Simulation summary

| Formula | System | Functional | Remark | Result |
|---|---|---|---|---|
| α-quartz SiO2(10-10) with 7.6 vicinal silanols per nm² | etch step (*O)SiF3 + HF(g) + H2O(g) → *OH + H2O(g) + SiF4(g) (HF breaking the last Si-O back bond, with H2O as the proton's relay; once the site has reacted with 2 HF), 1.31 nm² cell | r2SCAN+rVV10 | this method missed its lab check on barriers; a higher saddle may lie on the way; a lower path may exist; the saddle covers only a later part of the step | E(TS) − E(adsorbed reactants) 1.25 eV; TS energy relative to isolated reactants -0.14 eV |
| otherwise H-covered Si(001)-2×1 | reaction SiF4(g) → SiF3* + F* (dissociative adsorption) at neighbouring atoms of two dimers in one row (bare Si and bare Si), 2.36 nm² cell | ωB97M-V//r2SCAN+rVV10 | r2SCAN+rVV10 missed its lab check on barriers | surface reaction barrier from the adsorbed reactant, E_act 0.22 eV; E_TS relative to separated reactants -0.04 eV; reverse barrier 2.34 eV; energetic span δE, max(E_j − E_i) with state j after state i 0.22 eV |
| bare Ge(001)-2×1 surface | reaction B2H6(g) → BH3* + BH3* (dissociative adsorption; the two halves go to neighbouring atoms of two dimers in one row) at whichever two nearby dimer atoms give the lowest path (bare Ge and bare Ge), A = 2.56 nm² per surface cell | RPBE//r2SCAN+rVV10 | r2SCAN+rVV10 missed its lab check on barriers | E_a (relative to an intermediate) 1.05 eV; E_TS relative to separated reactants 1.15 eV; reverse barrier 0.51 eV; energetic span δE, max(E_j − E_i) with state j after state i 1.15 eV |